Computed values

Crystal  Case  Functional  Shortest adsorbate-to-substrate O–Ru bond distance [angstrom]  O–H bond length in the adsorbate [angstrom]
Cl-precovered Ru(0001) (6.9 Cl per nm²) with adsorbed H$_2$O  1.02 nm² surface supercell  rev-vdW-DF2  2.15  1.00